DFT results

Crystal & Symmetry & Case & Functional & Remark & Result \\
\hline
Ru$_3$W(100) surface & I4/mmm & 3.8 Å film & HSE & doubtful: it includes the strain energy of another functional's geometry & surface energy 3.22 J/m^2 \\
Cd2ZnS3 & Pmn21 & neutral Cd vacancy (site 2 of 2), 24-atom cell, from the pure elements & r²SCAN & - & energy of formation 4.44 eV \\
TiNiAg & I4mm & (110) surface, 11.2 Å film & DFT-LDA & - & calculated band gap 0.00 eV \\
Ni$_2$TbB$_2$C & I4/mmm & - & HSE & - & calculated band gap 0.00 eV \\
Al$_3$Ga$_2$InP$_6$ & C2 & - & GGA-PBEsol & - & bulk modulus B 83 GPa \\
Ru6Ta5MoNi4 & Fmm2 & - & N12 & - & calculated band gap 0.00 eV \\
SnAuAs(100) surface & C2 & 6.7 Å film & LAK & - & work function φ 4.40 eV \\
CuY$_2$Se & R-3m & - & r²SCAN & - & a 3.939 Å; c-axis length 21.26 Å \\